Simulation summary

| formula | system | method | result |
|---|---|---|---|
| H-Si(111) with one Si-H bond on each topmost Si atom | recoil ejection of SiH from the surface, kick 25° from the outward normal at a random open azimuth to the group SiH as a whole, which has 3 Si-Si bonds to the surface and whose Si lies 1.50 Å below the highest atom, 1.15 nm² cell at 0 K, one trajectory after a recoil of 10.03 eV | r2SCAN molecular dynamics | height gain of the SiH after 93.36 fs 3.52 Å; height gain of the SiH after 119.26 fs 4.02 Å; height gain of the SiH after 149.94 fs 4.50 Å |
| H:Si₀.₅Ge₀.₅(100)-2×1 with one terminal H on each of the two atoms of every dimer | recoil ejection of SiH from the surface, kick 25° from the outward normal at a random open azimuth to the group SiH as a whole, which has 3 Si-Ge bonds to the surface and whose Si lies 1.47 Å below the highest atom, 1.22 nm² cell at 0 K, one trajectory after a recoil of 8.095 eV | r2SCAN molecular dynamics | height gain of the SiH after 8.74 fs 0.56 Å; height gain of the SiH after 16.92 fs 1.02 Å; height gain of the SiH after 29.1 fs 1.53 Å; height gain of the SiH after 45.59 fs 2.03 Å; height gain of the SiH after 68.07 fs 2.51 Å; height gain of the SiH after 100.56 fs 3.02 Å |